With r²SCAN, we obtain for Si2 Y1 in I4/mmm, No. 139 (remark: the magnetic order is undecided) a net spin moment of 0.2 μB per atom. With r²SCAN, we obtain for Fe1 Sb3 in Im3̄, No. 204 a net spin moment of 0.0 μB per atom. Calculations on B4 C16 N16 V1 Zn1 in P3̄m1, No. 164 with r2SCAN+rVV10 yield a G of 9 GPa and a Young modulus of 23 GPa. With r2SCAN, over all directions, we obtain for As1 Bi2 S2 in C2/m, No. 12 a conduction-band effective mass of 0.24 m0. Calculations on a silver interstitial in ordered Bi₂Se₀.₅S₂.₅ in C2/m, No. 12 with the study of a defect (r2SCAN+rVV10, against HSE06's band edges) yield an energy of formation of the defect with the Fermi energy at the gap centre, in the growth limit that favours it of -0.80 eV and an interstitial formation energy at mid-gap (elemental reference) of -0.80 eV. Calculations on the Al11 Mg17 Tl1 (110) surface in Cm, No. 8 with r²SCAN (remark: on the Mg2TlAl side of (110), N next to Mg, H to Al and Mg) yield a r2SCAN activation energy for dissociation of adsorbed NH₃ of 1.34 eV, an activation barrier Ea for dissociative adsorption of NH₃(g) calculated with the r2SCAN functional of 0.41 eV, a r2SCAN energy of NH₃ fragments coadsorbed on neighboring sites of -1.29 eV and an energy of the NH₃ dissociation transition state with the r2SCAN functional of 0.409 eV. With r2SCAN+rVV10, we obtain for 1T-MoS₂ a ρ of 4.96 g/cm^3, an energy above the lowest-energy combination of other phases of 293 meV/atom, a cohesive energy of the solid of 4.73 eV atom⁻¹ and a DOS at the Fermi level of 0.37 per eV per atom. Experimentally, MoS2 (P63/mmc) has a cohesive energy of 5.18 eV per atom. Experimentally, MoS2 (molybdenite, P63/mmc) has a density of 5.06 g/cm³. With r2SCAN+rVV10, we obtain for Ni6InTe2 in I4mm (remark: the magnetic order is undecided) a site magnetic moment (max.) of 0.25 μ_B, a magnetic polarization J of 0.00 T, a spin polarization ratio at the Fermi energy (absolute value) of 0.00 % and an energy by which FM order is favored over the best competing order of 0.0 meV per magnetic atom. With r2SCAN+rVV10, we obtain for ordered GaSb₀.₇₅As₀.₂₅ in I4̄2m, No. 121 a calculated band gap Eg of 0.5 eV. Experiment gives GaSb0.75As0.25 (alloy, F-43m) a band gap of 0.68 eV (polycrystal, 300 K, optical). Calculations on the beta-ZrSi (111) surface with r²SCAN (remark: on (111), next to Si and Zr) yield a r2SCAN activation energy for dissociation of adsorbed H₂ of 0.56 eV, an activation barrier Ea for dissociative adsorption of H₂(g) calculated with the r2SCAN functional of 0.21 eV, a r2SCAN energy of H₂ fragments coadsorbed on neighboring sites of -0.41 eV and an energy of the H₂ dissociation transition state with the r2SCAN functional of 0.21 eV. With r²SCAN, we obtain for In4 Pt4 Y1 in P4₂/nmc, No. 137 a ρ of 11.15 g/cm^3, an energy above the lowest-energy combination of other phases of 239 meV/atom, a cohesive energy of the solid of 4.62 eV atom⁻¹ and a DOS at the Fermi level of 0.39 per eV per atom. Calculations on the famatinite-type Cu₃AsSe₄ (110) surface with r²SCAN yield a surface energy per unit area of 0.3 J/m^2. Calculations on Lu4Hf3O12 in P-1 with HSE06 yield a calculated minimum direct band gap of 6.17 eV. Calculations on the Cu2 In1 Lu2 (201) surface in P4/mbm, No. 127 with BEEF-vdW, on RPBE's structures yield a BEEF-vdW adsorption energy of OH of -2.00 eV, a BEEF-vdW chlorine adsorption energy E_ads of -2.42 eV and a BEEF-vdW adsorption energy difference E_ads(Cl) − E_ads(OH) of -0.42 eV. With r2SCAN+rVV10, we obtain for As1 Mg2 N3 in Cmc2₁, No. 36 an E_form of -0.7 eV atom⁻¹. With r²SCAN, we obtain for the Magnéli phase V₄O₇ (001) surface a surface energy per unit area of 1.1 J/m^2. Calculations on O2 Sr1 Zn1 in P3₁21, No. 152 with HSE06 yield an E_form of -2.1 eV atom⁻¹. Calculations on La36Mo5TeO72 in P-1 with r²SCAN yield a net spin moment of 0.0 μB per atom. Calculations on Ag4 As1 In4 Te16 Zn7 in I4̄, No. 82 with HSEsol yield a volume of 31 Å³/atom. Calculations on Se4 Ta1 in P4/mcc, No. 124 with PBEsol yield a G of 37 GPa and a Young modulus of 90 GPa. Calculations on Ca16 O32 Ru1 Si7 in Cm, No. 8 with r²SCAN yield a B0 of 97 GPa. With r²SCAN, we obtain for V in dilute solid solution in Ta3 W1 in Immm, No. 71 an enthalpy of dissolution per V atom of 0.11 eV, a dissolution energy of vanadium at saturation of 0.37 eV and a relaxation volume of the V solute of -1.1 Å³. Calculations on Ba2 In1 O6 Ta1 in Fm3̄m, No. 225 with r²SCAN yield a ρ of 7.73 g/cm^3, an energy above the lowest-energy combination of other phases of -71 meV/atom and a cohesive energy of the solid of 6.13 eV atom⁻¹. With PBEsol, we obtain for the Sc5 Si3 (101̄2) surface in P6₃/mcm, No. 193 an electron work function of 3.8 eV.